First-principles data

| Crystal | Space group | Theory | Remark | Mixing energy relative to SnO2 and GeO2 in the Pa-3 structure [meV per atom] |
|---|---|---|---|---|
| ordered Sn0.5Ge0.5O2 | P21/c, no. 14 | SCAN | - | -2.497 |
| ordered Sn0.25Ge0.75O2 | R-3, no. 148 | LDA | doubtful: the cell and its end members may not have kept one structure | -8.196 |